| crystal | space group | method | splitting between the spin-up and spin-down valence band maxima [eV] |
|---|---|---|---|
| KCaBi | P4/nmm | a calculation of effective masses (r2SCAN on HSE06's structure, without spin-orbit coupling) | 0.00 |
| GaSbSe3 | Pnma | a calculation of effective masses (r2SCAN on HSE06+D3's structure, without spin-orbit coupling) | 0.00 |
| chalcopyrite BeSiAs2 | I-42d | a calculation of effective masses (r2SCAN on HSE06's structure, without spin-orbit coupling) | 0.00 |
| ottemannite Sn2S3 | - | a calculation of effective masses (r2SCAN on HSE06+D3's structure, without spin-orbit coupling) | 0.00 |